First-principles data

Compound, Symmetry, Functional, Elastic stiffness c33 [GPa], Elastic stiffness c44 [GPa], Poisson's ratio (Voigt–Reuss–Hill average), "Speed of sound (longitudinal, polycrystalline) [km/s]", Isotropic aggregate VS [km/s], θD from the mean sound velocity [K]
CdSnTeO6, P312, DFT-PBEsol, 125.3, 32.84, 0.325, 5.275, 2.684, 381.6